DFT results

crystal, symmetry, functional, mean atomic volume [Å3/atom]
tetragonal MgPb, "P4/mmm, No. 123", PBE+D3(BJ), 24.9